transition-state theory with Eckart tunneling on ωB97M-V//ωB97X-D3(BJ) predicts that the gas-phase proton-transfer reaction W(NH2)2Cl4 + NH3 → W(NH2)3Cl3 + HCl (remark: this method missed its lab check on rates) has a log10 of the per-collision reaction probability at 100 °C in the high-pressure limit of -8.0, a log10 of the per-collision reaction probability at 200 °C in the high-pressure limit of -7.3, a log10 of the per-collision reaction probability at 300 °C in the high-pressure limit of -6.8 and a log10 of the per-collision reaction probability at 400 °C in the high-pressure limit of -6.5.

harmonic transition-state theory on optB88-vdW//rev-vdW-DF2 gives the elementary step Zn(C2H5)2* → Zn(C2H5)* + C2H5* on Mo(110) at an Cl precoverage of 8.0 nm⁻² (A = 1.12 nm²) (remark: the same calculation in rev-vdW-DF2 missed its lab check on clean surfaces' barriers; the saddle has no imaginary mode on a rigid slab; the layer rearranges into a higher form than its reference, and a lower one may exist; may be too fast, as any rise to the separated fragments isn't counted) a log₁₀ of the reaction probability per gas-surface collision at 300 °C, without blocking by the layer of -3.4.

B2GP-PLYP-D3(BJ)//ωB97X-D3(BJ) predicts that the gas-phase dissociation LaCl2(OEt) → LaCl(OEt) + Cl (remark: not checked against measurements) has a BDE(0 K) of 5.24 eV.

BEEF-vdW on rev-vdW-DF2 geometries gives an ordered monolayer of the silanetriol C12H28O3Si (O-H* + R-Si(OH)3 → O-Si(OH)2R* + H2O, R = dodecyl) on hydroxylated rutile SnO2(110), with 4.7 terminal OH and 4.7 bridging OH per nm² (remark: not checked against measurements; sensitive to the slab's thickness; the silanes aren't cross-linked; a small difference, which magnifies errors; at one density or more, includes a rearrangement of the surface) an energy change per molecule added on taking the packing density from 3.11 to 4.66 per nm² (negative if energy is released) of 0.4 eV.

hybrid DFT (HSE06) gives the Be-Cl pair (Be_{Si}–Cl_{C}) in 4H-silicon carbide (4H polytype, charge 0, spin 1/2, on the hexagonal site of C and the quasi-cubic site of Si, about C1 symmetry, nucleus: Cl with 3 Si at 2.21 to 2.50 Å and 1 Be at 2.23 Å, part of the defect, 2.5 Å from the atom with the most spin) (remark: the isotropic part lacks core polarization; in a test radical the isotropic part was over 25% off the all-electron value) a ³⁵Cl principal hyperfine coupling constant of smallest magnitude of 47.7 MHz, a ³⁵Cl A-tensor eigenvalue with the middle absolute value of 48.7 MHz and a chlorine-35 hyperfine interaction principal value of greatest magnitude of 54.6 MHz.

DD-PBE0 on HSE06 geometries predicts that S on Ge's site next to a vacancy of Ge in diamond-cubic Ge (space group Fd-3m) (at the measured lattice, charge -1, spin 1/2, about Cs symmetry) (remark: probably depends on the cell's size; sensitive to the k-mesh) has a total spin-up minus spin-down population of the Ge atoms of 0.99 electrons and a total spin-up minus spin-down population of the S atoms of 0.01 electrons.

optB88-vdW//rev-vdW-DF2 predicts that the reaction HfCpCl* → HfCl* + (Cp)* on Hf/N-terminated HfN(100) (remark: the same calculation in rev-vdW-DF2 missed its lab check; only an estimate, as no saddle converged) has an ETS − EIS, with the adsorbed reactant as initial state of 1.85 eV.

TASK on r2SCAN geometries gives In2O3 (Ia-3) with Pb on 6.25% of the In sites (1.9×10²¹ cm⁻³) (periodic array of neutral dopants, site beside 6 O, at the undoped r2SCAN lattice, site symmetry 2, no spin-orbit coupling) (remark: not checked against measurements; another form is close in energy, and other methods may prefer it; its carriers are neither clearly free nor bound) a computed average energy of the spin-majority Pb s gap state, referenced to the valence-band maximum of 2.48 eV, a computed onset of the majority-spin Pb s-derived gap state above the VBM of 2.11 eV, a computed top of the majority-spin Pb s level in the gap above the valence band edge of 2.59 eV, an electron filling of the spin-majority Pb s-derived gap level of 88 % and a share on Pb of the majority-spin Pb s level in the gap of 36 %.

r2SCAN+rVV10 gives a ferroelectric Pca2_1 Hf0.5Zr0.5O2(001) film sandwiched between Ti-terminated TiN(111) electrodes under short-circuit conditions (8 cation planes thick, ordered alloy, rock-salt TiN strained to fit the film, single domain, polarization counted from cubic fluorite, with Ge in place of all the outermost cations at its top interface) (remark: not checked against measurements; an interface reacted) a shift in the average of the top and bottom electron barriers on switching the polarization from down to up of -0.04 eV, an excess energy of the P↑ state over the P↓ state of -0.99 J m-2 and a first-order estimate of the voltage applied to the top electrode for equal stability of both polarities of 1.10 V.

rev-vdW-DF2 on r2SCAN+rVV10 geometries gives N2 (one molecule) on free-standing 1H-MoS2 monolayer with a V_MoS6 defect (translocation transition state) (remark: the gas bonds to the opening on its way, and may stay there; the molecule can also react with the sheet) a net magnetic moment of 4 Bohr magnetons.

r2SCAN+rVV10 gives the band of the antisymmetric C-H stretch of CH3 bonded to C (4 modes per cell) at the reacting site before the step O-SiH2(NEt2)* + H2O → O-SiH2(OH)* + HNEt2 (earlier: SiH2(NEt2)2 binds at O-H and loses NEt2 as HNEt2) on amorphous InGaZnO4 with 6.9 OH per nm² (1.2 nm² cell) (remark: such values missed their lab check in r2SCAN+rVV10; one small patch, and a learned potential made the glass) a harmonic wave number of the lowest-energy mode in the band of 3089 cm^-1 and a harmonic frequency ω of the band's highest-frequency mode of 3111 cm^-1.

hybrid DFT (HSE06) predicts that Re on Sc's site in cubic Sc2O3 (space group Ia-3) (on the 8a site with 6 O neighbours at a mean 2.12 Å) has a shortest Re–O separation, defect charge -2 of 2.21 angstrom and a rhenium displacement from the lattice site in the -2 charge state of 0.28 angstrom.

DFT (r2SCAN) gives Rh migration by the interstitial mechanism in NbB2 (space group P6/mmm) a magnetic moment of the rhodium atom in the minimum-energy configuration of 0 Bohr magnetons, a relaxation volume Ω_rel of the lowest-energy state of 23.0 Å^3 and a d_min(Rh-B) in the lowest-energy configuration of 1.99 angstrom.

rev-vdW-DF2 gives the band of the rock of AsH2 bonded to Ge (one mode per cell) at the reacting site after the step AsH3(g) → AsH2* + H* (at the two atoms of one dimer (bare Ge and bare Ge)) on clean Si(001)-2×1, with its top two layers of Ge (simulation cell of 2.4 nm²) (remark: the product may have lower forms) a harmonic vibrational wavenumber ν̃ of 589 cm^-1.

r2SCAN+rVV10 gives the reaction O-H* + O-B(OiPr)2* → (O)2B(OiPr)* + iPrOH (later ligand exchange; following O-H* + B(OiPr)3 → O-B(OiPr)2* + iPrOH; the grafted B is bonded to one O of the surface) on amorphous SiO2 with a surface OH density of 4.1 nm⁻² (simulation cell of area 1.45 nm²) (remark: one patch of a glass that a learned potential made) a TS bond length of the new H-O bond of 1.17 angstrom, a TS bond length of the new B-O bond of 1.65 angstrom, a saddle-point distance R(O···H) of the bond broken in the reaction of 1.25 angstrom, a saddle-point distance R(B···O) of the bond broken in the reaction of 1.52 angstrom and an imaginary wavenumber of the transition state (lower limit) of 829 cm^-1.

r2SCAN+rVV10 on r2SCAN geometries predicts that cleavage along the (100) plane of ZnCu (space group No. 221) (cleaved between atomic layers 1.46 Å apart, one surface Zn-terminated and the other Cu-terminated) (remark: not checked against measurements) has a relaxed cleavage energy (sum over both faces, 1×1 cell) of 3.74 J m-2, an unrelaxed work of separation (both surfaces combined) of 3.83 J m-2 and a rigid-block cohesive strength estimated at the separation of maximum traction in r2SCAN of 20.1 GPa.